DFT results

Calculations on orthorhombic Ag2 Cr2 Mg1 O8 (space group Amm2, no. 38) with r²SCAN yield a number of electrons in occupied 4d states per Ag atom of 9.8, an Ag 4d-band center vs. VBM (occupied states) of -1.81 eV, a number of electrons in occupied 3d states per Cr atom of 3.9, a Cr 3d-band center vs. VBM (occupied states) of -4.96 eV, a number of electrons in occupied 2p states per O atom of 4.8 and an O 2p-band center vs. VBM (occupied states) of -3.71 eV.
Calculations on monoclinic Cr1 Np8 S17 (space group C2/m, no. 12) with r²SCAN yield an unsigned on-site spin magnetic moment (Cr, w/ SOC) of 2.65 Bohr magnetons and a net spin moment with SOC of 26.96 μB per formula unit.
Calculations on monoclinic Ga1 Ru2 Zn6 (space group C2/m, no. 12) with r²SCAN yield a magnitude of e²qQ/h at the Ga site of 51.8 MHz and a highest-frequency Ga NQR line of 26.1 MHz.
Calculations on C14H12BNO8 (space group P-1) with r2SCAN+rVV10 yield an average net Bader charge per C atom of 0.39 e, an average net Bader charge per H atom of 0.34 e, an average net Bader charge per B atom of 2.31 e, an average net Bader charge per O atom of -1.30 e and an average net Bader charge per N atom of -1.38 e.
Calculations on cubic Cs2 I6 Na1 Yb1 (space group Fm$\bar{3}$m, no. 225) with r2SCAN+rVV10 yield a number of electrons in occupied 5p states per Cs atom of 6.0, a centre of gravity of the occupied Cs 5p states with respect to the Fermi energy of -7.49 eV, a number of electrons in occupied 5d states per Yb atom of 2.1, a number of electrons in occupied 4f states per Yb atom of 13.3, a centre of gravity of the occupied Yb 4f states with respect to the Fermi energy of -1.53 eV and a number of electrons in occupied 5p states per I atom of 5.5.
Calculations on orthorhombic La1 Rh1 Si2 (space group Cmcm, no. 63) with r²SCAN yield a g(E$_F$) of 0.48 per eV per atom.
With r²SCAN, we obtain for YRhCu4 (space group F-43m) a smallest copper–copper separation d$_{min}$ of 2.44 Å, a shortest Rh–Cu bond length of 2.89 Å and a shortest Y–Cu bond length of 2.89 Å.
With r2SCAN+rVV10 shifted to the HSE06 gap, we obtain for orthorhombic C$_6$H$_8$MnN$_8$O$_4$ (space group Pnnm, no. 58) a refractive index along the a axis at 589 nm of 1.74, a refractive index n$_b$ at 589 nm of 1.66 and a RI at 589 nm (along c) of 1.49.
With HSE06, we obtain for cubic Cd3 Cl12 Cs4 Pb1 (space group Im$\bar{3}$m, no. 229) a calculated band gap including spin-orbit coupling of 3.42 eV.
Calculations on triclinic Ag2 Ba1 S3 Se1 Sn1 (space group P1, no. 1) with r2SCAN+rVV10 shifted to the HSE06 gap yield a n(589 nm) at 47° from the a axis of 2.57, a refractive index at 589 nm for light polarized at 40° to b of 2.79 and a principal index of refraction at λ = 589 nm with vibration direction 44° from c of 2.82.
Calculations on orthorhombic Cr1 O6 Pb3 (space group Cmc2$_1$, no. 36) with r2SCAN + SOC yield a r2SCAN E$_g$ w/ SOC of 1.52 eV.
With r²SCAN, we obtain for tetragonal B2 Fe5 Hf2 Ta1 (space group P4/mbm, no. 127) an E$_f$ of -0.29 eV/atom.
With r²SCAN, we obtain for rhombohedral N1 O1 Zr6 (space group R32, no. 155) a second-order elastic constant C$_{11}$ of 222 GPa, a second-order elastic constant C$_{12}$ of 108 GPa, a second-order elastic constant C$_{13}$ of 91.4 GPa, a second-order elastic constant C$_{33}$ of 229 GPa, a second-order elastic constant C$_{44}$ of 76.2 GPa and a second-order elastic constant C$_{14}$ of -11.5 GPa.
With r2SCAN+rVV10, we obtain for monoclinic Se2 Te1 (space group C2, no. 5) a m$_e$* (DOS) of 0.25 m_e, a conduction-band effective DOS at 300 K of 3.2e+18 per cm³, an E$_{CB2}$ − E$_{CB1}$ of 1.56 eV, a m$_h$ of 0.31 m_e, a valence band DOS mass of 1.9 m_e and a 300 K effective density of valence-band states N$_V$ of 6.7e+19 per cm³.
With r²SCAN, we obtain for cubic Al1 Ca1 F6 (space group Fm$\bar{3}$m, no. 225) a magnetization M of 0.12 μ_B/atom.
Calculations on monoclinic Li2 Ni2 O6 Pt1 (space group C2/m, no. 12) with r2SCAN+U yield a number of electrons in occupied 3d states per Ni atom of 8.1, a Ni 3d-band center vs. VBM (occupied states) of -3.76 eV, a number of electrons in occupied 5d states per Pt atom of 7.6, a Pt 5d-band center vs. VBM (occupied states) of -3.96 eV, a number of electrons in occupied 2p states per O atom of 5.0 and an O 2p-band center vs. VBM (occupied states) of -3.77 eV.